Calculated properties

We ran DFT-HSE06 on H interstitial near the amorphous Al2O3/amorphous SiO2 interface (0.7 Å from interface 1 in a-SiO2, bonded to 1 O for q = +1 and to 2 Al for q = -1) (remark: one site in one model; shallow levels aren't counted; its depth differs with its charge) and found that its stable charge state q at E_F = E_V (amorphous Al2O3) is 1 e and its stable charge state with the Fermi level at the conduction band minimum of a-Al2O3 is -1 e.